Within RPBE on rescaled r2SCAN geometries, a free-standing 0.48 nm diameter [110] nanowire of Cu in Fm-3m (4 atoms per repeat) (remark: this method missed its lab check on elements' work functions) is found to have a work function of 4.29 eV.
gaseous Zn(GeH3) (name: (germyl)zinc) was studied in ωB97M-V//ωB97X-D3(BJ) (remark: not checked against measurements), where its adiabatic electron affinity equals 1.50 eV.
the first transition state in the aqueous cleavage of the Ge-Si bond of Ge(OSiH3)(SiH3)2-SiH3 (a cluster model of SiGe under its native oxide) by HF2⁻ (3 further explicit waters, etchant at 1 mol/L, associative path; at this point: Ge-F forms and 2 H transfers) was studied in ωB97M-V/SMD//B3LYP-D4, where its Ge-Si Wiberg bond order (bond to the leaving group) equals 0.96, its intrinsic atomic orbital charge on the central Ge equals 0.30 e, its intrinsic atomic orbital charge on the leaving Si equals 0.45 e and its Ge-F Wiberg bond order (forming bond) equals 0.10.
the reaction MoOCl4* → MoOCl3* + Cl* on Mo(110) precovered with 10.7 NH per nm² (1.12 nm² cell) was studied in rev-vdW-DF2 (remark: the layer rearranges into a higher form than its reference, and a lower one may exist), where its Mo-Cl distance in the transition state (breaking bond) equals 3.11 Å, its magnitude of the transition state's imaginary frequency (rigid slab) equals 101 cm-1, its net Bader charge on the adsorbate in the transition state equals -1.92 e and its zero-point correction to the forward barrier equals -0.01 eV.
a 6-atom Mn cluster on α-cristobalite SiO2(101) with 4.9 single silanols per nm² (lowest form found, unreacted with the surface) was studied in rev-vdW-DF2 (remark: the same calculation in r2SCAN+rVV10 missed its lab check; may include a change of the surface itself; a much lower form may have been missed; rests on an intact structure that is metastable against reacting with the surface; a cluster changed between flat and heaped in this method; the flat form may be barely stable, or a saddle; its magnetic state differs between methods; the flat form isn't level), where its binding energy per atom against isolated adatoms (positive if bound) equals 1.28 eV, its energy to detach one atom as an isolated adatom equals 2.13 eV, its binding energy per atom against free atoms (positive if bound) equals 1.66 eV, its energy to split into adsorbed clusters of 4 and 2 atoms equals 3.49 eV and its energy to split into adsorbed clusters of 3 and 3 atoms equals 4.44 eV.
Within DD-PBE0 on HSE06 geometries, Al on Si's site next to a vacancy of N in Si2N2O in Cmc21 (charge -1, spin 1/2, about C1 symmetry, nucleus: Si with 1 O at 1.63 Å and 3 N at 1.70 to 1.73 Å, 2.95 Å from the atom with the most spin) (remark: the isotropic part lacks core polarization) is found to have an isotropic ²⁹Si hyperfine coupling a of -29.3 MHz and an axial ²⁹Si hyperfine coupling b (A∥ = a + 2b) of -2.12 MHz.
A La_{Hf} center in monoclinic hafnium oxide in P2₁/c (charge +1, spin 1, about C1 symmetry, nucleus: Hf with 7 O at 2.04 to 2.18 Å, 2.04 Å from the atom with the most spin) was studied in hybrid DFT (HSE06) (remark: a lower, rearranged state exists; the isotropic part lacks core polarization), where its principal ¹⁷⁷Hf hyperfine value (smallest in size) equals -12.2 MHz, its principal ¹⁷⁷Hf hyperfine value (middle in size) equals -13.2 MHz and its principal ¹⁷⁷Hf hyperfine value (largest in size) equals -13.4 MHz.
The reaction Ba* + 2 F* + CH4(g) → Ba vacancy + BaF(CH3)(g) + HF(g) at a top Ba atom (originally bonded to 7 F) on (111) facet of BaF₂ (periodic surface cell, 1.48 nm² in area) was studied in HSE06-D3(BJ)//r2SCAN+rVV10 (remark: r2SCAN+rVV10 missed its lab check on which materials etch), where its overall reaction energy per atom removed equals 8.66 eV.